Computed values

Task: estimate the r2SCAN+rVV10 result for the 180° polarization domain wall on (10-10) in wurtzite-structure CuBr (zigzag domain wall with the IDB* atomic structure).
Answer: mean Cu bond length inside a domain 2.432 Å, mean bond length d$_{av}$ of Cu in the domain-wall layer 2.486 Å and Cu mean bond length (moving domain wall, transition state) 2.493 Å